Simulation summary

Task: estimate the WC result for Ru2RhAl3 (P4/mmm) (remark: doubtful: it includes the strain energy of another functional's geometry).
Answer: ΔEf -0.78 eV per atom